First-principles data

VCoPb2O5 (space group Pnma) by r2SCAN+U → maximum local magnetic moment 2.52 Bohr magnetons, magnetization 0.00 T, min(E_non-FM) − EFM -23 meV per magnetic atom
CsRuP2O8 (space group P-3) by r²SCAN → maximum local magnetic moment 1.49 Bohr magnetons, magnetization 0.00 T, min(E_non-FM) − EFM -33 meV per magnetic atom
Nb2Ti4C3I6 (space group C2/m) by r2SCAN+D4 → maximum local magnetic moment 0.19 Bohr magnetons, magnetization 0.04 T, magnitude of the spin polarization at the Fermi level 2 %, min(E_non-FM) − EFM 3 meV per magnetic atom
Mn2KF6 (space group Fm-3m) by r²SCAN → maximum local magnetic moment 3.82 Bohr magnetons, magnetization 0.82 T, magnitude of the spin polarization at the Fermi level 100 %, min(E_non-FM) − EFM 23 meV per magnetic atom
Pt3KO6 (space group Cmmm) by r²SCAN (remark: the magnetic order is undecided) → maximum local magnetic moment 0.20 Bohr magnetons, magnetization 0.06 T, magnitude of the spin polarization at the Fermi level 44 %, min(E_non-FM) − EFM 2.4 meV per magnetic atom
Cr2NbWO8 (space group Cmmm) by r²SCAN (remark: the magnetic order is undecided) → maximum local magnetic moment 2.39 Bohr magnetons, magnetization 0.00 T, magnitude of the spin polarization at the Fermi level 0.0 %, min(E_non-FM) − EFM -3 meV per magnetic atom
WMn2O6 (space group P312) by r2SCAN+U → maximum local magnetic moment 4.26 Bohr magnetons, magnetization 0.24 T, min(E_non-FM) − EFM -8 meV per magnetic atom
Li2BiFe3O8 (space group P4332) by r2SCAN+U → maximum local magnetic moment 3.96 Bohr magnetons, magnetization 0.00 T, min(E_non-FM) − EFM -9 meV per magnetic atom
CoB2O4 (space group Pc) by r2SCAN+U → maximum local magnetic moment 2.53 Bohr magnetons, magnetization 0.00 T, min(E_non-FM) − EFM -8 meV per magnetic atom
Ni8CoCa3 (space group R-3m) by r²SCAN → maximum local magnetic moment 1.62 Bohr magnetons, magnetization 0.30 T, magnitude of the spin polarization at the Fermi level 49 %, min(E_non-FM) − EFM 59 meV per magnetic atom
Mg3CuO4 (space group I4/mcm) by r²SCAN → maximum local magnetic moment 0.55 Bohr magnetons, magnetization 0.00 T, min(E_non-FM) − EFM -64 meV per magnetic atom
β-NiO2H by r2SCAN+U → maximum local magnetic moment 1.68 Bohr magnetons, magnetization 0.00 T, min(E_non-FM) − EFM -3 meV per magnetic atom
VFeO3 (space group R3c) by r2SCAN+U → maximum local magnetic moment 3.86 Bohr magnetons, magnetization 0.00 T, min(E_non-FM) − EFM -165 meV per magnetic atom; vs measured: VFeO3 (phase not stated): saturation moment per atom 0.03 μB (4.2 K, at 11 kG, weak net moment, vibrating coil magnetometer)
MoCrRb2F6 (space group Fm-3m) by PBE → maximum local magnetic moment 3.70 Bohr magnetons, magnetization 0.55 T, magnitude of the spin polarization at the Fermi level 100 %, min(E_non-FM) − EFM 21 meV per magnetic atom
Fe3Cu4LaO12 (space group Im-3) by r²SCAN → maximum local magnetic moment 2.92 Bohr magnetons, magnetization 0.42 T, magnitude of the spin polarization at the Fermi level 58 %, min(E_non-FM) − EFM 25 meV per magnetic atom
PdRuNi2Mn4 (space group I4/mmm) by r²SCAN → maximum local magnetic moment 3.71 Bohr magnetons, magnetization 0.00 T, magnitude of the spin polarization at the Fermi level 0.0 %, min(E_non-FM) − EFM -12 meV per magnetic atom
RhCoV (space group I4mm) by r²SCAN → maximum local magnetic moment 1.67 Bohr magnetons, magnetization 0.31 T, magnitude of the spin polarization at the Fermi level 72 %
FeO3H3 (space group Pc) by r2SCAN+U+rVV10 → maximum local magnetic moment 4.05 Bohr magnetons, magnetization 0.00 T, min(E_non-FM) − EFM -52 meV per magnetic atom
KNi2BiTe (space group I4mm) by r2SCAN+rVV10 (remark: the magnetic order is undecided) → maximum local magnetic moment 0.50 Bohr magnetons, magnetization 0.11 T, magnitude of the spin polarization at the Fermi level 3 %, min(E_non-FM) − EFM 3 meV per magnetic atom
Ni3MnNdB (space group P6/mmm) by r²SCAN (remark: 4f moments left out; the magnetic order is undecided) → maximum local magnetic moment 3.67 Bohr magnetons, magnetization 0.62 T, magnitude of the spin polarization at the Fermi level 12 %, min(E_non-FM) − EFM 1 meV per magnetic atom
AlV(OH)6 (space group P1) by PBEsol (remark: the magnetic order is undecided) → maximum local magnetic moment 1.50 Bohr magnetons, magnetization 0.24 T, magnitude of the spin polarization at the Fermi level 100 %, min(E_non-FM) − EFM 4 meV per magnetic atom
Rb2CrCl4 (space group Cmce) by PBE → maximum local magnetic moment 3.40 Bohr magnetons, magnetization 0.22 T, min(E_non-FM) − EFM 0.0 meV per magnetic atom; vs measured: Rb2CrCl4 (K2NiF4 type, I4/mmm): ordered moment 3.8 μB (for Cr, 4.3 K, neutron scattering); Rb2CrCl4 (phase not stated): saturation magnetisation 0.227 T
Ba3TiS5 (space group P63/mcm) by r2SCAN+rVV10 → maximum local magnetic moment 0.09 Bohr magnetons, magnetization 0.01 T, magnitude of the spin polarization at the Fermi level 7 %, min(E_non-FM) − EFM 6 meV per magnetic atom
FeMnBa2O5 (space group Aem2) by PBE+U → maximum local magnetic moment 3.64 Bohr magnetons, magnetization 0.00 T, min(E_non-FM) − EFM -60 meV per magnetic atom